DFT results

crystal	space group	system	method	remark	result
O5V2	C2/m	O-site S (S(O)), Wyckoff position 4i (0.15, 0, 0.48)	r²SCAN+rVV10 with HSE06 band edges	further charges may be stable	(+4/+2) transition level above the valence band 2.28 eV; (+4/+2) transition level below the conduction band 0.86 eV; (+2/0) transition level above the valence band 2.38 eV; (+2/0) transition level below the conduction band 0.76 eV
Cu3NbS2Se2	Cmm2	Cu-site Mg (Mg(Cu)), 4c position, (x, y, z) = (0.25, 0.25, 0.48)	r²SCAN with HSE06 band edges	further charges may be stable	(+1/0) donor level above the valence band 1.61 eV; donor ionization energy (+1/0) 0.71 eV
CuMgP	Pnma	Mg self-interstitial (Mg(i))	hybrid DFT (HSE06)	further charges may be stable	(+2/+1) double donor level above the valence band 0.46 eV; (+2/+1) double donor level below the conduction band 0.04 eV; (+1/0) donor level above the valence band 0.49 eV; donor ionization energy (+1/0) 0.00 eV
AlBeLa3S7	P6_3	Be-site Ga (Ga(Be))	hybrid DFT (HSE06)	-	(+1/0) donor level above the valence band 2.96 eV; donor ionization energy (+1/0) 0.05 eV
BaTe3	P-42_1m	Te-site Br (Br(Te)), Wyck. 4e, frac. coords [0.2, 0.7, 0.5]	hybrid DFT (HSE06)	-	(+1/0) donor level above the valence band 0.92 eV; donor ionization energy (+1/0) 0.57 eV; acceptor ionization energy (0/-1) 0.97 eV; (0/-1) acceptor level below the conduction band 0.52 eV
Ag2CdGeS4	Pmn21	F on S's site, site 2a at 0 0.38 0.87	hybrid DFT (HSE06)	-	(+1/-1) transition level above the valence band 1.49 eV; (+1/-1) transition level below the conduction band 0.26 eV
Ba2Bi2Ca	Cmc2_1	Bi self-interstitial (Bi(i))	hybrid DFT (HSE06)	further charges may be stable	(+3/+2) triple donor level above the valence band 0.02 eV; (+3/+2) triple donor level below the conduction band 1.34 eV; (+2/+1) double donor level above the valence band 0.04 eV; (+2/+1) double donor level below the conduction band 1.32 eV; (+1/-1) transition level above the valence band 0.71 eV; (+1/-1) transition level below the conduction band 0.66 eV
RhSbS3	Pnma	interstitial S	r²SCAN with HSE06 band edges	further charges may be stable	(0/-2) transition level above the valence band 1.23 eV; (0/-2) transition level below the conduction band 0.02 eV
Mg2GaPN4	Pmn21	Ga on N's site, site 4b at 0.22 0.81 0.09	hybrid DFT (HSE06)	further charges may be stable	(+1/0) donor level above the valence band 2.27 eV; donor ionization energy (+1/0) 1.78 eV; acceptor ionization energy (0/-1) 2.95 eV; (0/-1) acceptor level below the conduction band 1.10 eV; (-1/-2) double acceptor level above the valence band 3.87 eV; (-1/-2) double acceptor level below the conduction band 0.17 eV
anatase O2Ti	I4_1/amd	K interstitial defect (K(i))	DD-RSH-CAM	-	(+1/0) donor level above the valence band 4.11 eV; donor ionization energy (+1/0) 0.54 eV
monoclinic Ga2O3	-	Hf–O defect pair (Hf(Ga)–O(i))	DFT (r2SCAN)	-	(+2/+1) double donor level above the valence band 0.02 eV; (+1/-1) transition level above the valence band 1.54 eV
α-quartz GeO2	P3_121	Hf–Si defect pair (Hf(Ge)–Si(Ge))	hybrid DFT (HSE06)	-	(+1/0) donor level above the valence band 0.15 eV; donor ionization energy (+1/0) 5.32 eV
GaS5ScSr2	Cmc2_1	Ga vacancy (V(Ga))	hybrid DFT (HSE06)	further charges may be stable	(+3/+1) transition level above the valence band 0.34 eV; (+3/+1) transition level below the conduction band 2.59 eV; (+1/-1) transition level above the valence band 1.33 eV; (+1/-1) transition level below the conduction band 1.60 eV; (-1/-3) transition level above the valence band 1.91 eV; (-1/-3) transition level below the conduction band 1.02 eV
chalcopyrite CuGaS2	I-42d	Ga antisite on the Cu site (Ga(Cu))	hybrid DFT (HSE06)	further charges may be stable	(+2/0) transition level above the valence band 1.45 eV; (+2/0) transition level below the conduction band 0.69 eV
CuGa2AsTe2	No. 119	Cu-site Nd	r²SCAN+rVV10 with HSE06 band edges	further charges may be stable; 4f levels left out	(+2/+1) double donor level above the valence band 0.60 eV; (+2/+1) double donor level below the conduction band 0.34 eV; (+1/0) donor level above the valence band 0.65 eV; donor ionization energy (+1/0) 0.29 eV
celestine (O4SSr)	Pnma	O-site F (F(O)), 4c position, (x, y, z) = (0.2, 0.25, 0.54)	hybrid DFT (HSE06)	-	(+1/-1) transition level above the valence band 3.56 eV; (+1/-1) transition level below the conduction band 4.53 eV
Bi2GeO5	Cmc21	O vacancy, site 8b at 0.25 0.01 0.72	DD-RSH-CAM	further charges may be stable	(+2/0) transition level above the valence band 3.12 eV; (+2/0) transition level below the conduction band 1.76 eV
YSc2In3Se6	C2/m	interstitial H	hybrid DFT (HSE06)	-	acceptor ionization energy (0/-1) 0.00 eV; (0/-1) acceptor level below the conduction band 0.73 eV
příbramite (CuSbSe2)	Pnma	Sb vacancy	hybrid DFT (HSE06)	further charges may be stable	(+1/-3) transition level above the valence band 0.28 eV; (+1/-3) transition level below the conduction band 0.93 eV
AgLa3Se7Si	P6_3	Si-site Al (Al(Si))	r²SCAN with HSE06 band edges	further charges may be stable	acceptor ionization energy (0/-1) 0.22 eV; (0/-1) acceptor level below the conduction band 2.14 eV
Li8Nb7O24Ta	R3	Ta antisite on the Nb site (Ta(Nb)), Wyckoff 9b, (x, y, z) = (0.0, 0.5, 0.28)	DD-RSH-CAM	further charges may be stable	(+4/0) transition level above the valence band 1.77 eV; (+4/0) transition level below the conduction band 4.44 eV
BiNO4	Pcca	O vacancy (V(O)), 4d site at (0.25, 0, 0.01)	r²SCAN+rVV10 with HSE06 band edges	further charges may be stable	(+2/0) transition level above the valence band 2.62 eV; (+2/0) transition level below the conduction band 1.47 eV
RbS2Sb	P-1	Sb-site Sn (Sn(Sb)), Wyckoff position 2i (0.28, 0.99, 0.59)	hybrid DFT (HSE06)	further charges may be stable	(+1/-1) transition level above the valence band 1.11 eV; (+1/-1) transition level below the conduction band 1.59 eV
SiSe2	I-42d	Br on Se's site	hybrid DFT (HSE06)	-	(+1/0) donor level above the valence band 2.05 eV; donor ionization energy (+1/0) 1.23 eV; acceptor ionization energy (0/-1) 2.18 eV; (0/-1) acceptor level below the conduction band 1.10 eV
Li3BO3	P21/c	O vacancy, site 4e at 0.47 0.14 0.4	r²SCAN with HSE06 band edges	-	(+2/+1) double donor level above the valence band 2.77 eV; (+2/+1) double donor level below the conduction band 4.50 eV; (+1/0) donor level above the valence band 3.42 eV; donor ionization energy (+1/0) 3.85 eV; acceptor ionization energy (0/-1) 6.62 eV; (0/-1) acceptor level below the conduction band 0.65 eV
α-Zn2V2O7	C2/c	Al on Zn's site	r²SCAN with HSE06 band edges	further charges may be stable	(+1/0) donor level above the valence band 3.21 eV; donor ionization energy (+1/0) 0.83 eV
CsO12Se2Ta3	P-3m1	Cs-site Ba (Ba(Cs))	r²SCAN with HSE06 band edges	-	(+1/0) donor level above the valence band 4.13 eV; donor ionization energy (+1/0) 0.01 eV
BaLa2O5Zn	I4/mcm	La-site Zr (Zr(La))	r²SCAN with HSE06 band edges	further charges may be stable	(+1/0) donor level above the valence band 3.95 eV; donor ionization energy (+1/0) 0.71 eV
BiO(IO3)	Pca21	Pb on Bi's site	hybrid DFT (HSE06)	-	(+1/-1) transition level above the valence band 1.04 eV; (+1/-1) transition level below the conduction band 2.51 eV
AlGa3O6	P-1	Ga-site Ce (Ce(Ga)), Wyckoff position 2i (0.08, 0.32, 0.19)	r²SCAN with HSE06 band edges	-	(+1/0) donor level above the valence band 3.55 eV; donor ionization energy (+1/0) 1.08 eV
N8Si6Sr	Imm2	N vacancy (V(N)), 4c position, (x, y, z) = (0.21, 0, 0.56)	hybrid DFT (HSE06)	further charges may be stable	(-1/-2) double acceptor level above the valence band 4.25 eV; (-1/-2) double acceptor level below the conduction band 0.21 eV; (-2/-3) triple acceptor level above the valence band 4.45 eV; (-2/-3) triple acceptor level below the conduction band 0.01 eV
alpha-Al2O3	R-3c	Al-site Li (Li(Al))	PBE0	the host may rearrange around Li_Al(+1)	(+1/0) donor level above the valence band 1.18 eV